{"compound": "amorphous In-Ga mixed oxide with a molar In-to-Ga ratio of 3:1", "system": "H atom (neighbours In at 1.92 Å (which has 5 O), In at 2.14 Å (6 O); nearest O at 2.52 and 2.58 Å) at an O vacancy holding one H (charge +1; as H on metal; the missing O was bonded to 3 In and 1 Ga; nearest metals In at 2.1 Å, Ga at 2.2 Å, In at 2.2 Å, In at 2.5 Å and In at 3.4 Å)", "method": "r2SCAN", "remark": "such values missed their lab check, which had only other elements; a learned potential made the glass", "²H quadrupole coupling constant C_Q [MHz]": 0.029, "EFG asymmetry parameter η": 0.60}
{"compound": "amorphous 2:1:2 indium-gallium-zinc oxide", "system": "H atom (neighbours Ga at 1.55 Å (which has 3 O), Ga at 1.92 Å (4 O); nearest O at 2.23 and 2.52 Å) at interstitial H (charge -1; as H on metal; nearest metals Ga at 1.6 Å, Ga at 1.9 Å, Zn at 3.1 Å, In at 3.1 Å and Ga at 3.4 Å)", "method": "r2SCAN", "remark": "such values missed their lab check, which had only other elements; a learned potential made the glass; usually not the lowest form at this charge; includes a lasting rearrangement of the glass", "²H quadrupole coupling constant C_Q [MHz]": 0.083, "EFG asymmetry parameter η": 0.25}
{"compound": "amorphous 1:4:1 indium-gallium-zinc oxide", "system": "H atom (of a hydroxyl; nearest O at 1.041 and 1.43 Å; its O has Zn at 2.09 Å (which has 4 O), In at 2.13 Å (5 O), Zn at 2.22 Å (5 O)) at interstitial H (charge -1; as a hydroxyl; nearest metals Zn at 2.4 Å, Ga at 2.5 Å, In at 2.6 Å, Zn at 2.7 Å and Zn at 2.7 Å)", "method": "HSE06 on r2SCAN geometries", "remark": "such values missed their lab check, which had only other elements; a learned potential made the glass; it may ionize in a larger cell; metals trap two of the electrons, and in HSE06 such forms are almost never as stable as charge +1", "²H quadrupole coupling constant C_Q [MHz]": 0.116, "EFG asymmetry parameter η": 0.08}
{"compound": "amorphous In-Ga-Zn oxide (In:Ga:Zn = 1:3:6)", "system": "H atom (neighbours In at 1.78 Å (which has 4 O); nearest O at 2.46 and 2.57 Å) at an O vacancy holding one H (charge -1; as H on metal; the missing O was bonded to 1 In, 1 Ga and 2 Zn; nearest metals Zn at 1.5 Å, Ga at 1.7 Å, Zn at 2.0 Å, In at 2.6 Å and Ga at 3.5 Å)", "method": "LAK on r2SCAN geometries", "remark": "such values missed their lab check, which had only other elements; a learned potential made the glass; metals trap two of the electrons, and in HSE06 such forms are almost never as stable as charge +1", "²H quadrupole coupling constant C_Q [MHz]": 0.056, "EFG asymmetry parameter η": 0.20}
{"compound": "amorphous In-Ga oxide (In:Ga = 1:5)", "system": "H atom (neighbours Ga at 1.59 Å (which has 3 O), Ga at 1.96 Å (4 O); nearest O at 2.20 and 2.61 Å) at an O vacancy holding one H (charge +1; as H on metal; the missing O was bonded to 3 Ga; nearest metals Ga at 1.8 Å, Ga at 1.9 Å, Ga at 2.2 Å, Ga at 3.6 Å and Ga at 3.8 Å)", "method": "r2SCAN", "remark": "such values missed their lab check, which had only other elements; a learned potential made the glass", "²H quadrupole coupling constant C_Q [MHz]": 0.073, "EFG asymmetry parameter η": 0.33}
{"compound": "amorphous In-Zn mixed oxide with a molar In-to-Zn ratio of 1:3", "system": "H atom (of a hydroxyl; nearest O at 1.019 and 1.56 Å; its O has Zn at 2.06 Å (which has 4 O), In at 2.16 Å (5 O), In at 2.30 Å (6 O)) at interstitial H (charge +1; as a hydroxyl; nearest metals Zn at 2.3 Å, Zn at 2.4 Å, In at 2.6 Å, In at 2.8 Å and In at 2.9 Å)", "method": "HSE06 on r2SCAN geometries", "remark": "such values missed their lab check, which had only other elements; a learned potential made the glass", "²H quadrupole coupling constant C_Q [MHz]": 0.151, "EFG asymmetry parameter η": 0.08}
{"compound": "amorphous In-Ga-Zn oxide (In:Ga:Zn = 5:1:6)", "system": "H atom (of a hydroxyl; nearest O at 0.971 and 2.31 Å; its O has Zn at 1.99 Å (which has 4 O), Zn at 1.99 Å (4 O), In at 2.49 Å (4 O)) at interstitial H (charge -1; as a hydroxyl; nearest metals Zn at 2.4 Å, Zn at 2.4 Å, In at 2.6 Å, In at 2.7 Å and Ga at 3.1 Å)", "method": "LAK on r2SCAN geometries", "remark": "such values missed their lab check, which had only other elements; a learned potential made the glass; it may ionize in a larger cell; metals trap two of the electrons, and in HSE06 such forms are almost never as stable as charge +1", "²H quadrupole coupling constant C_Q [MHz]": 0.287, "EFG asymmetry parameter η": 0.07}
{"compound": "amorphous In-Ga mixed oxide with a molar In-to-Ga ratio of 2:1", "system": "H atom (neighbours Ga at 1.65 Å (which has 3 O), In at 2.11 Å (5 O); nearest O at 2.69 and 2.76 Å) at an O vacancy holding one H (charge +1; as H on metal; the missing O was bonded to 2 In and 1 Ga; nearest metals Ga at 1.9 Å, In at 2.1 Å, In at 2.7 Å, In at 3.3 Å and In at 3.5 Å)", "method": "LAK on r2SCAN geometries", "remark": "such values missed their lab check, which had only other elements; a learned potential made the glass", "²H quadrupole coupling constant C_Q [MHz]": 0.067, "EFG asymmetry parameter η": 0.17}
{"compound": "low-density amorphous structure of InGaZnO4 at 5.24 grams per cubic centimetre", "system": "H atom (neighbours Zn at 1.65 Å (which has 3 O), Ga at 1.96 Å (3 O); nearest O at 2.52 and 2.55 Å) at an O vacancy with one H 2.1 Å away (charge -1; as H on metal; the missing O was bonded to 2 Ga and 1 Zn; the metals nearest to the vacant site are Ga at 1.4 Å, Ga at 1.4 Å, Zn at 1.9 Å, Ga at 3.8 Å and In at 3.8 Å)", "method": "LAK on r2SCAN geometries", "remark": "such values missed their lab check, which had only other elements; a learned potential made the glass; metals trap two of the electrons, and in HSE06 such forms are almost never as stable as charge +1", "²H quadrupole coupling constant C_Q [MHz]": 0.042, "EFG asymmetry parameter η": 0.57}